{"compound": "hydroxylated monoclinic ZrO₂(1̄11) surface bearing 4.5 bridging OH per nm²", "system": "reaction O-H* + HfCp(NMe2)3 → O-Hf(C5H5)(NMe2)2* + HNMe2 (first ligand exchange), lateral cell size 1.33 nm²", "method": "r²SCAN+rVV10", "H-N distance at the transition state (a bond that the reaction forms) [Å]": 1.39, "Hf-O distance at the transition state (a bond that the reaction forms) [Å]": 2.12, "O-H distance at the transition state (a bond that the reaction breaks) [Å]": 1.13, "Hf-N distance at the transition state (a bond that the reaction breaks) [Å]": 2.30, "lower bound on the transition state's imaginary frequency [cm-1]": 636}
{"compound": "a-GaZnO (Ga:Zn = 2:1)", "system": "O atom (bonded to 3 Ga at 1.85 to 1.97 Å) (the higher in coupling of 2 such), pristine structure from quench run 3", "method": "r²SCAN", "remark": "such values missed their lab check; a learned potential made the glass", "quadrupole coupling C_Q of ¹⁷O [MHz]": 5.34, "field-gradient asymmetry η": 0.34}
{"compound": "alpha-aluminium oxide", "space_group": "R3̄c", "system": "native Al interstitial, total magnetic moment 1 μB for q = 0 and 0 μB for q = -1, metastable configuration at q = 0", "method": "DD-r²SCAN", "remark": "such values missed their lab check", "relaxation energy (charge 0, from the geometry of charge -1) [eV]": 1.45, "Huang Rhys factor (charge 0, from the geometry of charge -1)": 23, "effective phonon energy (charge 0, along the 0/-1 configuration coordinate) [meV]": 54, "relaxation energy (charge -1, from the geometry of charge 0) [eV]": 1.69, "Huang Rhys factor (charge -1, from the geometry of charge 0)": 26, "effective phonon energy (charge -1, along the 0/-1 configuration coordinate) [meV]": 58}
{"compound": "the aqueous cleavage of the Si-O bond of Si(CH3)(OH)2-OSi(OH)3 (a cluster model of a low-k organosilicate) by HF2⁻ with NH4⁺", "system": "3 further explicit waters, etchant at 1 mol/L, its parts already together, associative path", "method": "ωB97M-V/C-PCM//B3LYP-D4", "remark": "this method missed its lab check", "Gibbs energy of the reactant complex relative to the separated reactants (25 °C) [kJ/mol]": -0.3, "Gibbs energy of the first transition state relative to the separated reactants (Si-F forms and 2 H transfers, 25 °C) [kJ/mol]": 60.7, "Gibbs energy of the first intermediate relative to the separated reactants (adduct, 25 °C) [kJ/mol]": 30.6, "Gibbs energy of the second transition state relative to the separated reactants (H transfer, 25 °C) [kJ/mol]": 50.8, "Gibbs energy of the second intermediate relative to the separated reactants (adduct, 25 °C) [kJ/mol]": 44.0, "Gibbs energy of the third transition state relative to the separated reactants (H transfer, 25 °C) [kJ/mol]": 52.8}
{"compound": "4H-carborundum", "space_group": "P6₃mc", "system": "Mg-Cl pair (Mg_Si–Cl_C), most stable geometry for each charge state", "method": "HSE", "remark": "not checked against measurements", "relaxation volume (charge +1, Fermi level at the valence band top) [Å³]": 15.4, "relaxation volume (charge +1, Fermi level at the conduction band bottom) [Å³]": 15.8, "slope of the formation energy with tensile biaxial strain in the (001) plane (charge +1, Fermi level at the valence band top) [meV/%]": -423, "slope of the formation energy with tensile strain under uniaxial stress along [100] (charge +1, Fermi level at the valence band top, minimum over orientations) [meV/%]": -211, "slope of the formation energy with tensile strain under uniaxial stress along [100] (charge +1, Fermi level at the valence band top, maximum over orientations) [meV/%]": -146}
{"compound": "α-cristobalite-type SiO₂(101) with a surface OCH₃ concentration of 4.9 × 10¹⁸ m⁻²", "system": "surface O atom (bonded to Si, and to Si of the adsorbate; 0.8 Å below the adsorbate-free surface's top heavy atom) beside reacted SiMe3(NMe2) (split into C3H9Si (on O) and C3H9N (with CH3 from the slab, with no bond to the surface)), adsorbed at a surface density of 0.61 × 10¹⁴ per cm²", "method": "PBEsol ΔSCF on r²SCAN+rVV10 geometries", "remark": "its lab check passed, but had no case like this; other products may be lower", "core-level O 1s binding energy (from the vacuum level of the adsorbate-free surface, calibrated to one measured line) [eV]": 536.49, "core-level O 1s binding-energy shift (relative to the substrate's own line) [eV]": -0.37}
{"compound": "Ti(CH₃C(CH₃)O)* → Ti* + CH₃C(CH₃)O* over the Si/Ti-terminated Ti₅Si₃ (0001) surface", "method": "harmonic transition-state theory on rev-vdW-DF2", "remark": "this method missed its lab check on barriers", "log10 of the forward rate constant in s⁻¹ (200 °C)": 6.7, "log10 of the forward rate constant in s⁻¹ (300 °C)": 7.7, "log10 of the forward rate constant in s⁻¹ (400 °C)": 8.4}
{"compound": "excess chlorine atom in a-Ta₄N", "system": "one supercell, lowest-energy site, Ta at 2.47, 2.54, 2.64, 2.64 and 2.70 Å, without ZPE", "method": "PBEsol on rescaled r²SCAN geometries", "remark": "not checked against measurements; a most stable site has a host atom moved to another place, and a lower one may have been missed; a learned potential made the glass", "solution energy at the most stable site (per atom, from Cl2 gas) [eV]": -0.34}
{"compound": "rock-salt PbSe", "space_group": "Fm-3m", "system": "Sb on Pb's site, with the pure elements as reservoirs", "method": "r²SCAN+rVV10 with HSE06 band edges", "remark": "not checked against measurements", "formation energy with Fermi level in mid gap [eV]": 1.12, "most stable charge with Fermi level in mid gap [e]": 1}
{"compound": "h-boron nitride", "space_group": "P6₃/mmc", "system": "Mg on the B site, at the measured lattice, charge +1, spin 1, about C3v symmetry, nucleus: N with 2 B at 1.43 Å and 1 Mg at 1.99 Å, with the most spin, mean of 3 alike", "method": "HSE", "net p spin on the atom (in its PAW sphere) [electrons]": 0.388}
{"compound": "ordered Hf₀.₅Zr₀.₅O₂", "space_group": "Pc", "system": "C on the O site, O site, 2 Hf + 2 Zr neighbours at a mean 2.19 Å, net moment 0 μB at charge +2 and 1 μB at charge +1, metastable form at charge +2", "method": "HISS", "remark": "one charge is never the lowest (negative U); such values missed their lab check", "relaxation energy (charge +2, from the geometry of charge +1) [eV]": 1.48, "Huang Rhys factor (charge +2, from the geometry of charge +1)": 41, "effective phonon energy (charge +2, along the +2/+1 configuration coordinate) [meV]": 31, "relaxation energy (charge +1, from the geometry of charge +2) [eV]": 1.49, "Huang Rhys factor (charge +1, from the geometry of charge +2)": 40, "effective phonon energy (charge +1, along the +2/+1 configuration coordinate) [meV]": 33}
{"compound": "ScF₃(100) at its fivefold site", "system": "reaction Sc(OH)2* + F* + H2O(g) → Sc(OH)3* + HF(g) at a top Sc atom (originally bonded to 5 F), A = 1.62 nm² per surface cell", "method": "RPBE//r²SCAN+rVV10", "remark": "not checked against measurements; includes a rearrangement of the surface", "reaction energy of the ligand's uptake [eV]": 0.67}
{"compound": "gaseous VOBr3", "system": "name: tribromooxovanadium", "method": "binary-encounter-Bethe (BEB) theory on G0W0 levels//ωB97X-D3(BJ)", "remark": "not checked against measurements", "total electron-impact ionization cross section at 12 eV [Å²]": 0.431, "total electron-impact ionization cross section at 15 eV [Å²]": 3.03, "total electron-impact ionization cross section at 20 eV [Å²]": 7.31, "total electron-impact ionization cross section at 30 eV [Å²]": 12.5, "total electron-impact ionization cross section at 50 eV [Å²]": 16.3, "total electron-impact ionization cross section at 70 eV [Å²]": 16.9}
{"compound": "gaseous LaCl3(CO)", "system": "name: carbonyltrichlorolanthanum", "method": "binary-encounter-Bethe (BEB) theory on G0W0 levels//ωB97X-D3(BJ)", "remark": "not checked against measurements", "total electron-impact ionization cross section at 100 eV [Å²]": 17.9, "total electron-impact ionization cross section at 200 eV [Å²]": 13.9, "total electron-impact ionization cross section at 500 eV [Å²]": 8.02, "total electron-impact ionization cross section at 1000 eV [Å²]": 4.83}
{"compound": "polar orthorhombic (Pca21) HfO2 with Ti on 12.5% of the cation sites", "system": "clamped to the polar phase's (111) plane at +2% biaxial strain, in its own lowest orientation, one quasi-random Hf28Ti4O64 cell", "method": "r²SCAN", "remark": "not checked against measurements", "energy relative to the polar Pca21 film [meV per formula unit]": 0.0}
{"compound": "β-phase Si₃N₄ (0001) surface functionalized with fluorine at 6.0 atoms/nm² and NH at 6.0 groups/nm²", "system": "etch step (*N)2SiF2 + HCl(g) → (*N)SiClF2 + *NH (HCl breaking the Si-N back bond; once the site has reacted with 1 HF; the site also has a dative bond to *NH2), 1.50 nm² slab model", "method": "HSE06-D3(BJ)//r²SCAN+rVV10", "remark": "r2SCAN+rVV10 missed its lab check on barriers; other bonds change too", "reverse barrier [eV]": 2.90}
{"compound": "GeO₂ in the amorphous state", "system": "one triplet O2 molecule, at one cell's bottleneck, in a ring of 11 Ge and 11 O atoms, centred 1.84 Å from the nearest atom of the undisturbed glass, closest contact O to O 2.43 Å, at the transition state", "method": "r²SCAN+rVV10", "remark": "a learned potential made the glass; the search can miss sites where the gas takes an electron or reacts; the barrier is only a lower bound for its path", "harmonic wavenumber of the guest with the glass held still (highest mode) [cm-1]": 1590, "harmonic wavenumber of the guest with the glass held still (2nd highest mode) [cm-1]": 280, "harmonic wavenumber of the guest with the glass held still (3rd highest mode) [cm-1]": 200, "harmonic wavenumber of the guest with the glass held still (4th highest mode) [cm-1]": 150, "harmonic wavenumber of the guest with the glass held still (5th highest mode) [cm-1]": 110}
{"compound": "CH₃CC* → CH₂CC* + H* on the Al-terminated D0₂₃ ZrAl₃(110) surface", "method": "RPBE//rev-vdW-DF2", "activation barrier from the adsorbed reactant [eV]": 1.13}
{"compound": "K atom inserted into amorphous ZnSnO₃", "system": "EF at midgap", "method": "PBEsol on r²SCAN geometries", "remark": "not checked against measurements; a learned potential made the glass", "most stable charge state [e]": 1}
{"compound": "reaction Ru(C6H6)(chd)* → Ru(C6H6)* + chd* on Ru(0001) precovered with 7.5 CO per nm²", "system": "1.59 nm² cell, chd: 1,3-cyclohexadiene", "method": "harmonic transition-state theory on RPBE//rev-vdW-DF2", "remark": "the barrier may be too high, as the path starts above the reactants' lowest state; the path may rise further; only an estimate, as no saddle converged; may be too fast, as any rise to the separated fragments isn't counted; the reactant is unbound in this method, so this means little", "log10 of the forward rate constant in s⁻¹ (200 °C)": -15.4, "log10 of the forward rate constant in s⁻¹ (300 °C)": -10.4, "log10 of the forward rate constant in s⁻¹ (400 °C)": -7.0}
{"compound": "amorphous Ga-Zn oxide (Ga:Zn = 5:1)", "system": "O atom (bonded to 3 Ga; 3.02 Å from the defect) at an O vacancy with one H 2.9 Å away (charge -1; as H on metal; the missing O was bonded to 3 Ga; the metals nearest to the vacant site are Ga at 1.6 Å, Ga at 1.6 Å, Ga at 2.1 Å, Ga at 3.4 Å and Ga at 3.4 Å)", "method": "LAK on r²SCAN geometries", "remark": "such values missed their lab check; a learned potential made the glass; metals trap two of the electrons", "quadrupole coupling C_Q of ¹⁷O [MHz]": 4.43}
{"compound": "CH₃CH₂I(ad) → C₂H₅(ad) + I(ad) on EtCp/Ir(111) (EtCp precoverage 1.9 × 10¹⁴ cm⁻²)", "system": "lateral cell area: 1.61 nm²", "method": "optB88-vdW//rev-vdW-DF2", "remark": "the same calculation in rev-vdW-DF2 missed its lab check on clean surfaces' barriers; the clean surface's cell may differ in width; further bonds break past the saddle", "energy of the transition state less that on the clean surface, both relative to the gas [eV]": 0.32}
{"compound": "a-GaZnO (Ga:Zn = 1:2)", "system": "O atom (neighbours Ga at 1.88 Å (which has 4 O), Zn at 1.92 Å (4 O), Zn at 2.05 Å (4 O), Zn at 2.18 Å (5 O)), pristine structure from quench run 1, 1 eV line broadening, absolute energy scale set by the measured peak of ZnO", "method": "LAK with a full core hole on r²SCAN geometries", "remark": "such values missed their lab check; a learned potential made the glass", "onset of the O K-edge absorption (where the cross-section reaches 0.25 Mb) [eV]": 532.06, "centroid of the O K-edge absorption (over 528 to 548 eV) [eV]": 538.68, "peak energy of the O K-edge absorption (1st of 2 peaks) [eV]": 534.4, "peak energy of the O K-edge absorption (2nd of 2 peaks) [eV]": 537.1}
{"compound": "antiferroelectric lead zirconium oxide", "system": "Er on the Pb site, 4h Wyckoff site, 8 O neighbours, mean distance 2.73 Å", "method": "r²SCAN with HSE06 band edges", "remark": "the carriers may be the host's own; this method missed its lab check", "highest stable charge [e]": 1}